First-principles data

We ran r2SCAN on KCO2H (No. 63) and found that its directional harmonic mean hole mass ⟨1/mh*⟩⁻¹ is 2.618 mₑ and its optical transition energy (median) is 13.05 eV.
We ran rVV10 on C4H12Br4CuN2 (C2/c) (at 9 GPa) (remark: doubtful: the cell isn't fully relaxed; without LO-TO splitting) and found that its highest Γ-point phonon frequency is 3142 1/cm.
We ran PET-OMat-S (machine-learned potential) on Sc4S3 (No. 65) (-4.5% biaxial strain in the (001) plane, other dimensions held) and found that its elastic strain energy is 54.40 meV per atom and its ⟨σ∥⟩ (tension positive) is -11.33 GPa.
We ran PBEsol on tetragonal scheelite LuNbO4 (remark: doubtful: the cell is unstable against strain in DFT) and found that its elastic modulus C11 is 281.9 GPa, its elastic modulus C12 is 131.0 GPa, its elastic modulus C13 is 73.01 GPa, its elastic modulus C33 is 229.4 GPa and its elastic modulus C44 is 32.93 GPa.
We ran rVV10 on Ti2SiSbTe2 (No. 115) and found that its softest optical mode frequency at q = 0 (negative if unstable) is 81.76 1/cm.
We ran SCAN+rVV10 on Mg4HgPbSe4Te2 (No. 8) (+3% biaxial strain in the (010) plane, other dimensions held) and found that its effective mass of electrons is 0.26 mₑ.
We ran Stillinger-Weber (force field) on ordered Cd0.5Hg0.5S0.5Se0.5 (No. 156) and found that its softest optical mode frequency at q = 0 (negative if unstable) is 67.85 1/cm.
When Pt2Ni3Pb4 (P3m1) (-1.5% biaxial strain in the (0001) plane) is calculated with MS-B86bl, the N(E) within ~0.2 eV of EF is 0.511 states/eV per atom.